HSE06 run on monoclinic ZrO2 (P2_1/c), W_{i} defect (remark: a lower state may be missing; a further charge may be stable; this method missed its lab check) finished: most positive stable charge state = 6 e, lower limit of the stable charge states = 0.00 e
r2SCAN with semicore states run on amorphous InGaZnO4 (cooled at 3 K/ps), O atom (bonded to 2 In and 1 Zn at 1.85 to 2.10 Å), defect-free, quenched sample 5 (remark: such values missed their lab check; a learned potential made the glass) finished: electric quadrupole coupling constant C_Q of the O-17 nucleus = 4.32 MHz
LDA run on polar orthorhombic (Pca21) ZrO2 with Y on 6.25% of the cation sites and Ta on 6.25% of the cation sites, stress-free, one quasi-random Zr28Y2Ta2O64 cell, uniform polarization reversal with oxygen crossing the cation planes, through Pbcm (remark: not checked against measurements) finished: barrier height for polarization switching = 128.8 meV per formula unit, ΔE between final and initial polarization states, E_final − E_initial, with dopants kept on their original sites = -0.3 meV per formula unit, Ps along c (ΔP/2) = 66.4 μC/cm²
rev-vdW-DF2 run on bond scission of adsorbed CH3CNC that gives CH2CNC* and H* on ruthenium (10-15) finished: C-H separation at the saddle point for the dissociating bond = 1.61 Å, magnitude of the imaginary vibrational wavenumber at the saddle point, slab kept rigid = 901 cm⁻¹, Q_ads^TS (Bader, net) = -0.88 e, ZPE correction to Ea,fwd = -0.13 eV
a collision-limit estimate on CCSD(T)//PBE0-D3(BJ) run on gas-phase reaction ReCl(CO)5 → Re(CO)5 + Cl (remark: not checked against measurements) finished: log₁₀ of the upper-bound high-pressure-limit rate coefficient in s⁻¹ at 200 °C = -22.8, log₁₀ of the upper-bound high-pressure-limit rate coefficient in s⁻¹ at 300 °C = -15.8, log₁₀ of the upper-bound high-pressure-limit rate coefficient in s⁻¹ at 400 °C = -10.9
a collision-limit estimate on ωB97M(2)//PBE0-D3(BJ) run on gas-phase reaction MoOF3 → MoF3 + O (remark: not checked against measurements) finished: log₁₀ of the upper-bound high-pressure-limit rate coefficient in s⁻¹ at 200 °C = -49.8, log₁₀ of the upper-bound high-pressure-limit rate coefficient in s⁻¹ at 300 °C = -38.2, log₁₀ of the upper-bound high-pressure-limit rate coefficient in s⁻¹ at 400 °C = -30.1
r2SCAN+rVV10 run on HBr on clean β-Ga2O3(010), molecularly adsorbed at 0.73 per nm² (remark: the surface is metastable, as it has a lower form; at best metastable, as a reacted form is lower in r2SCAN+rVV10) finished: Bader net charge on the adsorbed molecule or its fragments = 0.11 e, adsorbate-induced shift of the vacuum level = -0.57 eV
rev-vdW-DF2 run on Al(hfac) adsorbed on Rh(111), hfac: hexafluoroacetylacetonate finished: maximum C-F bond length within the adsorbate = 1.36 Å
r²SCAN run on TiSi2 (Fddd), with a the shortest axis and c the longest (remark: not checked against measurements) finished: bulk ballistic G/A along [1-10] (T = 300 K) = 0.622 ×10¹⁵ S/m²
transition-state theory on r2SCAN+rVV10 run on bare W(110) surface, Mo(C6H6)2 adsorbed, lateral cell area: 1.13 nm² (remark: a structure isn't fully relaxed; crowded by its periodic images; the adsorbed molecule has a nearly broken bond) finished: Arrhenius activation energy Ea,des for desorption of the intact molecule, T = 250 °C = 5.39 eV, log10 of the pre-exponential factor for molecular desorption in s⁻¹ at 250 °C = 19.2, log10 of the rate constant for non-dissociative desorption in s⁻¹ at 150 °C = -45.0, log10 of the rate constant for non-dissociative desorption in s⁻¹ at 250 °C = -32.7, log10 of the rate constant for non-dissociative desorption in s⁻¹ at 350 °C = -24.4, log10 of the rate constant for non-dissociative desorption in s⁻¹ at 450 °C = -18.4
ωB97X-D3(BJ) run on gaseous ScHCl2⁺, doublet, rearranged, cation of: dichlorohydridoscandium finished: minimum Hirshfeld spin population on any Cl atom = 0.00, maximum Hirshfeld Nα − Nβ on one Cl atom = 0.01
HSE06 on r2SCAN geometries run on amorphous mixed oxide of indium, gallium and zinc in the atomic proportions 5:1:3, In atom (bonded to 5 O; 3.97 Å from the defect) at an O vacancy (charge +2; the missing O was bonded to 1 Ga and 2 Zn; nearest metals Zn at 2.4 Å, Ga at 2.5 Å, Zn at 2.7 Å, Zn at 3.0 Å and Zn at 3.4 Å) (remark: such values missed their lab check, which had only other elements; a learned potential made the glass; includes a lasting rearrangement of the glass) finished: C_Q(¹¹⁵In) = 175 MHz